{"formula": "amorphous InGaZnO4 (cooled at 3 K/ps)", "case": "O atom (bonded to 3 In and 1 Ga; 3.02 Å from the defect) at interstitial H (charge -1; as a hydroxyl; nearest metals In at 2.5 Å, In at 2.5 Å, In at 2.7 Å, Zn at 2.8 Å and Zn at 2.8 Å)", "xc": "LAK on r²SCAN geometries", "remark": "such values missed their lab check; a learned potential made the glass; it may ionize in a larger cell; metals trap two of the electrons, and in HSE06 such forms are almost never as stable as charge +1; includes a lasting rearrangement of the glass", "C_Q (e²qQ/h) of ¹⁷O [MHz]": -2.27}